Formula & Space group & System & Functional & Remark & ⁷⁵As isotropic hyperfine coupling constant a_iso [MHz] & Axial hyperfine interaction parameter b for ⁷⁵As (where A∥ = a + 2b) [MHz] \\
\hline
ZB gallium arsenide & - & oxygen–vacancy defect pair (O_As–V_Ga), charge 0, spin 1, about Cs symmetry, nucleus: As with 4 Ga at 2.45 to 2.48 Å, 4.11 Å from the atom with the most spin, mean of 2 alike & DD-PBE0 on HSE06 geometries & the isotropic part lacks core polarization & 6.00 & 8.53 \\
α-quartz silica & P3221 & arsenic–fluorine defect pair (As_Si–F_O), charge -1, spin 1/2, about C1 symmetry, nucleus: As with 3 O at 1.83 to 2.04 Å, part of the defect and with the most spin & PBEsol on HSE06 geometries & this charge is never the stable one; the isotropic part lacks core polarization; in a test radical the isotropic part was over 25% off the all-electron value & 128 & 270 \\